When an interstitial molybdenum atom in wurtzite gallium nitride (charge +1, spin 1/2, about C3v symmetry, nucleus: Ga with 4 N at 1.82 to 2.20 Å and 1 Mo at 2.30 Å, 2.3 Å from the atom with the most spin, mean of 3 alike) is calculated with HSE06, the CQ(⁶⁹Ga) is -81.3 MHz, the electric field gradient asymmetry parameter is 0.24, the ∫(ρ↑ − ρ↓) dV over the atom's Voronoi cell is 0.004 electrons, the s-orbital spin population in the atom's PAW sphere is -0.003 electrons, the integrated p spin density inside the atomic PAW sphere is -0.003 electrons and the d-projected spin magnetization within the atom's PAW sphere is 0.003 electrons.
When the reaction Sn* + 4 F* + 2 CH3SH(g) → Sn vacancy + SnF2(SCH3)2(g) + 2 HF(g) at a top Sn atom (originally bonded to 6 F) on SnF4(001) (1.65 nm² supercell) is calculated with rev-vdW-DF2//r2SCAN+rVV10 (remark: r2SCAN+rVV10 missed its lab check on which materials etch), the overall reaction energy per atom removed is 2.66 eV.
When the reaction Nb-O + CH3OH → Nb-OCH3 + H-O of one molecule with one Nb-O bond in non-crystalline Nb2O5 (3 typical bonds, averaged) is calculated with r2SCAN+rVV10 (remark: this method missed its lab check on reaction energies; a learned potential made the glass; the search is unsure in glasses with a metal; at some sites the attacked bond doesn't fully break; the search may have missed a lower form; at some sites it includes a lasting rearrangement of the glass), the product-state energy with the free molecule plus empty glass as the zero of energy (negative = more stable) is 0.18 eV.
When Li on Mg's site next to N on O's site in MgO in Fm-3m (in its lowest form at each charge) is calculated with HSE06 (remark: the supercell may bias an open shell's anisotropy; not checked against measurements), the minimum principal component of the elastic dipole tensor, charge state -1, Fermi level at the valence band maximum (positive for expansion) is 3.2 eV, the P2 (principal elastic dipole components ordered P1 ≤ P2 ≤ P3, positive = expansive), q = -1, EF = E_VBM is 3.6 eV and the largest eigenvalue of the defect force-dipole tensor at charge -1, with the Fermi level at the valence band edge (positive when the defect expands the lattice) is 3.6 eV.
We ran binary-encounter-Bethe (BEB) theory on G0W0 levels//ωB97X-D3(BJ) on gaseous Al(NEt2)3 (name: tris(diethylamido)aluminium) (remark: this method missed its lab check) and found that its σ_max (total electron-impact ionization) is 47.1 Å².
We ran RPBE//rev-vdW-DF2 on the step Al(CH3)2* + ZrCl4* → Al(CH3)2Cl* + ZrCl3* on ZrAl3(110) (D0_23 structure, Al-terminated) and found that its activation energy relative to the separately adsorbed reactants is 0.94 eV.
When the complex formed by sulfur replacing phosphorus and magnesium replacing indium in ZB indium phosphide (charge 0, atom: Mg with 3 P at 2.50 Å and 1 S at 2.53 Å, part of the defect) is calculated with r2SCAN, the QTAIM atomic charge of Mg in the ground state is 1.56 e.
When an ordered monolayer of the thiol C6HF5S (R-SH → RS* + H*, R = pentafluorophenyl, H* on a surface anion) on uncovered (110) surface of SnO2 with the rutile structure (molecules packed at 3.11 per nm², 2 to a cell) is calculated with rev-vdW-DF2 (remark: this kind of calculation missed its lab check; sensitive to the slab's thickness; such tilts were far too large), the average inclination of the tails to the substrate normal is 42 degrees.